| Crystal | Space group | System | Functional | Remark | Net moment [μB per atom] | experiment |
|---|---|---|---|---|---|---|
| tetragonal MnO | P4<sub>2</sub>/mmc, tetragonal | - | OFR2 | not the ground state | 1.7 | - |
| trigonal Fe<sub>7</sub>Al<sub>2</sub> | P-3m1, trigonal | - | r2SCAN+SOC | - | 1.9 | - |
| NbMnRuIr | F-43m | -0.5% biaxial strain in the (111) plane | r2SCAN | - | 1.2 | - |
| tetragonal TiCo<sub>2</sub>Pt | P4/mmm, tetragonal | biaxial ε<sub>∥</sub> = -1.5%, (001) plane | PBEsol | doubtful: the cell isn't fully relaxed | 0.0 | - |
| cubic VFeCoIn | F-43m, cubic | - | r2SCAN | not the ground state; doubtful | 0.6 | - |
| Ca2DyO3 | P-3m1 | - | PBEsol+SOC | - | 0.7 | - |
| Nd3SrN | Pm-3m | - | PBEsol+U | - | 2.1 | - |
| rhombohedral LaLuFe<sub>2</sub>O<sub>6</sub> | R32, rhombohedral | - | HSE12s | - | 1.0 | - |
| Co4Zn | I4/m | at 8 GPa | r2SCAN | - | 1.4 | - |
| MnNa3H6 | R-3, no. 148 | - | AK13 | - | 0.2 | - |
| cubic WNi<sub>3</sub> | Pm-3m, cubic | - | r2SCAN | - | 0.5 | - |
| Mn3Al | Fm-3m | - | HSE06 | not the ground state | 3.1 | - |
| orthorhombic CaVNiSb<sub>2</sub> | F222, orthorhombic | - | mBEEF | - | 0.4 | - |
| orthorhombic TiVSn<sub>2</sub>O<sub>8</sub> | Immm, orthorhombic | - | r2SCAN | - | 0.1 | - |
| tetragonal CaFe<sub>2</sub>Si<sub>2</sub> | I4/mmm, tetragonal | - | HSE06 | - | 1.1 | - |
| orthorhombic SrEuIr<sub>4</sub>Ge<sub>4</sub> | Cmmm, orthorhombic | - | HSE06 | - | 0.7 | - |
| monoclinic SrRuO<sub>4</sub>F | C2/m, monoclinic | constrained to the CaRuO<sub>4</sub>F lattice | PBEsol | - | 0.1 | - |
| cubic AgCoZnGa | F-43m, cubic | - | HSE06 | - | 0.4 | - |
| rhombohedral BiFeO<sub>3</sub> | R3c, rhombohedral | uniaxially strained by -0.5% along [0001] | PBEsol | - | 0.0 | BiFeO3 (perovskite): saturation moment per atom 0.01 μB (in a saturating field, 5 K, weak ferromagnetism of canted antiferromagnet, epitaxial film, SQUID magnetometry) |
| orthorhombic Cr<sub>2</sub>FeAl | Pmmm, orthorhombic | biaxial ε<sub>∥</sub> = -1.2%, (001) plane | PBEsol | doubtful | 0.2 | - |
| tetragonal GdOH | P4/nmm, tetragonal | - | HSE06 | - | 2.3 | - |
| trigonal Rh<sub>3</sub>NiGa<sub>2</sub> | P-3m1, trigonal | +0.75% shear deformation between [0001] and [11-20] | vdW-DF-cx | - | 0.2 | - |
| monoclinic CoPt<sub>2</sub>Ni | P2/m, monoclinic | biaxial ε<sub>∥</sub> = +2.4%, (001) plane | PBEsol | - | 0.8 | - |
| rhombohedral LaFe<sub>2</sub>Si | R-3m, rhombohedral | - | r2SCAN | - | 0.9 | - |
| Ca2GdO3 | P-3m1 | - | HSE06 | not the ground state | 1.3 | - |
| trigonal Fe<sub>2</sub>Ga<sub>3</sub> | P-3m1, trigonal | - | PBEsol+SOC | - | 0.8 | - |
| D022 VPd3 | I4/mmm | - | LDA | - | 0.0 | - |
| CeZrPd2Sb2 | C2/m | - | r2SCAN | - | 0.0 | - |
| hexagonal TiBiS<sub>2</sub> | P-6m2, hexagonal | constrained to the TiBiSe<sub>2</sub> lattice | PBEsol | - | 0.2 | - |
| Cr2WNi9 | P-3m1 | - | LDA | - | 0.5 | - |
| CoZn | Pm-3m | - | HSE06 | doubtful | 0.9 | - |
| Cs2PuCl6 | P-3m1 | +2.4% biaxial strain in the (11-20) plane | PBEsol+U+SOC | - | 0.4 | - |